Simulation summary

| compound | symmetry | case | theory | result |
|---|---|---|---|---|
| TiVGe | P4/nmm, tetragonal | - | r2SCAN+SOC | average DOS within approximately ±0.2 eV of the Fermi level 0.527 states/eV per atom |
| Mg₂AuRh | Fm3̄m, cubic | - | DFT (r2SCAN) | average DOS within approximately ±0.2 eV of the Fermi level 0.465 states/eV per atom; Fermi velocity averaged over the Fermi surface 6.309 10⁵ m/s; direction-averaged Drude plasma frequency 6.769 eV; ρ × λ (directional average) 8.342 10⁻¹⁶ Ω m² |
| Mn2Ge | P63/mmc | +3% shear strain between [0001] and [11-20] | r2SCAN+rVV10 | average DOS within approximately ±0.2 eV of the Fermi level 0.467 states/eV per atom; DOS spin polarization near E_F -13.97 %; largest single-site spin moment (m_max) 3.419 Bohr magnetons; strain energy 2.240 meV/atom; τ_shear 1.758 GPa |
| TiTaW₂Si₂ | Fmm2, orthorhombic | - | DFT (r2SCAN) | average DOS within approximately ±0.2 eV of the Fermi level 0.705 states/eV per atom; direction-averaged Drude plasma frequency 4.132 eV; ρ × λ (directional average) 11.45 10⁻¹⁶ Ω m² |